DFT results

Compound & Space group & System & Theory & Remark & Result & expt. \\
\hline
MgMn2O8 & P-3m1 & - & optB86b-vdW+U & doubtful & hole conductivity effective mass (directional harmonic mean) 2.523 m_0 & - \\
rhombohedral Ta₂CrMn₃ & R3̄m & - & vdW-DF2 & - & electronic DOS in a window of about ±0.4 eV centered on the Fermi energy 1.308 states/eV per atom; electron spin polarization in an energy window around E_F 10.14 %; largest local spin magnetic moment μ_spin 1.069 μB & - \\
VAu & P4/nmm & - & r2SCAN meta-GGA & doubtful & Voigt–Reuss–Hill shear modulus 64.18 GPa; modulus of elasticity (Hill average) 171.7 GPa; elastic tensor component C11 224.1 GPa; elastic tensor component C12 153.6 GPa; elastic tensor component C13 155.0 GPa; elastic tensor component C33 211.6 GPa & - \\
orthorhombic B₃P₂Sb & Imm2 & - & GAM & doubtful & mean electronic dielectric constant ε_∞ 9.955; directionally averaged long-wavelength refractive index 3.155 & - \\
GeSiC & P3m1 & - & r²SCAN-L & - & electronic DOS in a window of about ±0.2 eV centered on the Fermi energy 0.183 states/eV per atom & - \\
monoclinic Ga₂SSe₂ & Cm & - & TM & doubtful: the cell isn't fully relaxed & ΔE_f -0.62 eV atom⁻¹ & - \\
trigonal Sn₃VS₇Te & P3m1 & - & optB86b-vdW & - & electronic DOS in a window of about ±0.4 eV centered on the Fermi energy 0.267 states/eV per atom; electron spin polarization in an energy window around E_F 62.52 %; largest local spin magnetic moment μ_spin 1.364 μB & - \\
rhombohedral thallium(I) hexafluoroarsenate & R3̄m & - & GW (G0W0@PBEsol) & - & computed minimum vertical band gap 8.818 eV & - \\
rhombohedral Mo₂GaC & R3̄m & at the lattice parameters of Cr₂GaC & r2SCAN meta-GGA & - & average nearest-neighbor distance 2.196 Å; average distance from the Mo site to its 3 nearest neighbors 2.052 Å & - \\
rhombohedral Ti₂Pt₂GeSi & R3m & - & DFT-LDA & - & Debye temperature from elastic wave velocities 352.6 K & - \\
ZnLaLuSiO6 & R3 & - & r2SCAN meta-GGA & - & cell volume per atom 10.9 Å³ per atom & - \\
tetragonal aluminium antimonide & P4₂/mnm & -1.5% axial strain in the [110] direction & GLLB-SC & - & computed minimum vertical band gap 1.527 eV & unstrained AlSb (F-43m): smallest direct gap = 2.22 eV (300 K, optical) \\
trigonal TaZr₂W₃C₃ & P3m1 & - & rSCAN & - & cell volume per atom 13.9 Å³ per atom & - \\
tetragonal SrCaO₂ & P4/mmm & - & r2SCAN meta-GGA & - & softest optical mode frequency at q = 0 (negative if unstable) 157.3 cm-1; mean κ_lat (T = 300 K) 8.339 W/mK; κ_L (⊥ c, 300 K) 8.615 W/mK; lattice thermal conductivity parallel to c (300 K) 7.785 W/mK; mean κ_lat of the monoisotopic crystal at room temperature 8.391 W/mK & - \\
cubic CrAl₄ & Im3̄m & - & HISS & - & computed band-gap energy 0.22 eV & - \\
Sr2Ru4Ge2AsP & Amm2 & -1% biaxial strain in the (100) plane & r2SCAN meta-GGA & without LO-TO splitting & ω_max(Γ) 384 cm-1 & - \\